Computed values

With HSE06-D3(BJ)//r2SCAN+rVV10, we obtain for the reaction [C4H7O2]* + MoO2Cl2 → Cl* + [C4H7O2]MoO2Cl* at a full inhibitor layer of butanoic acid (bound by nPrCOOH + OH* → C4H7O2* + H2O; 4.5 per nm²) on a-Al₂O₃ with a surface OH coverage of 7.2 per nm² (cell footprint 1.11 nm²) (remark: not checked against measurements; an unconfirmed saddle; one patch of a glass that a learned potential made; the slab has a lower form) a TS energy relative to separated reactants of 0.70 eV and an energy barrier with respect to the adsorbed state of 1.25 eV.
Calculations on the reaction N-H* + Ru(EtCp)2 → N-Ru(EtCp)* + EtCpH (Ru(EtCp)2 = bis(ethylcyclopentadienyl)ruthenium) at a full inhibitor layer of 2,2,6,6-tetramethyl-3,5-heptanedione (enol) (bound by Hthd + NH2* → C11H19O2* + NH3; 1.7 per nm²) on amorphous Si3N4 with 4.3 NH2 and 4.3 NH per nm² (1.16 nm² cell) with optB88-vdW//r2SCAN+rVV10 (remark: not checked against measurements; from a constrained structure, not a true saddle; its edge-sharing tetrahedra may be unusually reactive; one patch of a glass that a learned potential made; the slab has a lower form) yield a TS energy relative to separated reactants of 7.29 eV, an energy barrier with respect to the adsorbed state of 8.37 eV and a shift of the transition-state energy by the inhibitor, inhibited less uninhibited surface, each at its best site of 6.00 eV.
Calculations on the reaction [C4H10O3P]* + Mo(cht)(CO)3 → [C4H10O3P]Mo(cht)(CO)2* + CO (Mo(cht)(CO)3 = tricarbonyl(cycloheptatriene)molybdenum) at a full inhibitor layer of butylphosphonic acid (bound by BuPO3H2 → PC4H10O3* + ½ H2; 5.9 per nm²), less one molecule per cell, on bare Mo(110) surface (cell footprint 1.54 nm²) with optB88-vdW//r2SCAN+rVV10 (remark: not checked against measurements; a structure isn't fully relaxed; from a constrained structure, not a true saddle; the reference layer relaxed to a lower form) yield a TS energy relative to separated reactants of 4.16 eV and an energy barrier with respect to the adsorbed state of 4.91 eV.
With optB88-vdW//r2SCAN+rVV10, we obtain for the reaction [C2H3O2]* + TiCl4 → Cl* + [C2H3O2]TiCl3 at a full inhibitor layer of acetic acid (bound by AcOH + OH* → C2H3O2* + H2O; 3.4 per nm²) on a-SiO₂ with a surface OH coverage of 4.1 per nm² (cell footprint 1.45 nm²) (remark: not checked against measurements; an unconfirmed saddle; one patch of a glass that a learned potential made; the slab has a lower form) a TS energy relative to separated reactants of 0.49 eV and an energy barrier with respect to the adsorbed state of 1.37 eV.
Calculations on the reaction HfCl4 → HfCl3* + Cl* at a full inhibitor layer of butylamine (bound by BuNH2 + OH* → C4H10N* + H2O; 4.2 per nm²), less one molecule per cell, on a-HfO₂ with a surface OH coverage of 6.7 per nm² (cell footprint 1.19 nm²) with ωB97M-V//r2SCAN+rVV10 (remark: not checked against measurements; an unconfirmed saddle; one patch of a glass that a learned potential made) yield a TS energy relative to separated reactants of -2.05 eV, an energy barrier with respect to the adsorbed state of 0.20 eV and a shift of the transition-state energy by the inhibitor, inhibited less uninhibited surface, each at its best site of 0.49 eV.
With r2SCAN+rVV10, we obtain for the reaction Hf(NMe2)4 → C8H23HfN4* + H* (by C-H scission; Hf(NMe2)4 = tetrakis(dimethylamido)hafnium) at a full inhibitor layer of acetylacetone (enol) (bound by Hacac → C5H7O2* + ½ H2; 2.5 per nm²) on bare Ru(0001) surface (cell footprint 1.57 nm²) (remark: not checked against measurements; the inhibitors move aside, over an unknown barrier) a TS energy relative to separated reactants of 0.07 eV, an energy barrier with respect to the adsorbed state of 1.05 eV, a shift of the transition-state energy by the inhibitor, inhibited less uninhibited surface, each at its best site of 3.64 eV and a reaction energy with the products still adsorbed, referenced to the separated reactants of -0.69 eV.
Calculations on the reaction Si-C + H2 → Si-H + H-C of one molecule with one Si-C bond in hydrogenated amorphous silicon carbide (SiC:H) with 42% H (modelled as Si40C44H60) (at one 1.94 Å bond picked for a low transition state, with the attacked Si bonded to 3 C and 1 Si, and the leaving C to 1 H and 3 Si at angles of 105°, 111° and 112° to the bond) with PBE0-D3(BJ) on r2SCAN+rVV10 geometries (remark: barely checked against measurements; the glass is a bond-switching model; other bonds change too; probably about 0.2 eV too low, to judge by coupled cluster on molecules) yield an E(TS) − E(free molecule) − E(empty glass) of 1.92 eV and a reaction barrier measured from the molecule's most stable state beside the bond of 1.32 eV.
Calculations on the reaction Ru(EtCp)2 → Ru(EtCp)* + EtCp* (Ru(EtCp)2 = bis(ethylcyclopentadienyl)ruthenium) at a full inhibitor layer of benzenethiol (bound by PhSH → C6H5S* + ½ H2; 5.4 per nm²) on bare Cu(111) surface (cell footprint 1.48 nm²) with r2SCAN+rVV10 (remark: not checked against measurements; a surface atom is drawn up, over an unknown barrier; from a constrained structure, not a true saddle) yield a TS energy relative to separated reactants of 3.54 eV, an energy barrier with respect to the adsorbed state of 4.15 eV and a shift of the transition-state energy by the inhibitor, inhibited less uninhibited surface, each at its best site of 3.67 eV.